First-principles data

formula & space group & method & mass density [g cm⁻³] & energy above the convex hull of competing phases [meV per atom] \\
\hline
TiVF6 & P21/c & r²SCAN+U & 3.26 & 10 \\